Computed values

monoclinic hafnium(IV) oxide (space group P2_1/c), C at an interstitial site, N↑ − N↓ equivalent to 1 μB at q = -1 and 0 μB at q = -2, higher-lying local minimum at q = -1 by HSE06 + one-dimensional multiphonon theory (remark: one charge is never the lowest (negative U); depends on where the coupling is taken; such values missed their lab check badly, and real capture can be far faster) → σ_n (direct multiphonon, 300 K, q = -1) 5.9e-20 cm², σ_n (direct multiphonon, 150 K, q = -1) 2.4e-21 cm², σ_n (direct multiphonon, 450 K, q = -1) 5e-19 cm², direct multiphonon rate coefficient for electron capture at T = 300 K into the defect with initial charge q = -1 5.5e-13 cm³/s, activation energy of the electron capture cross-section near 300 K, charge state -1 0.13 eV
beta-trisilicon tetranitride, N-site Sb, N site, CN = 3 (Si), d_avg = 1.74 Å, M = 1 μB (q = -3), 0 μB (q = -4) by DD-r2SCAN + one-dimensional multiphonon theory with HSE06 coupling (remark: it has rearranged away from the named sites; one charge is never the lowest (negative U); an unsure charge correction; the repulsion is overstated; such values missed their lab check badly, and real capture can be far faster) → σ_n (direct multiphonon, 300 K, q = -3) 1.2e-21 cm²
4H-SiC (space group P63mc), Pd on Si's site, on the hexagonal site of Si, net spin 0 μB at charge +2 and 1 μB at charge +1 by DD-r2SCAN + one-dimensional multiphonon theory with HSE06 coupling (remark: other routes probably dominate; such values missed their lab check badly, and real capture can be far faster) → direct multiphonon hole capture cross-section at 300 K, charge state +1 9.7e-21 cm²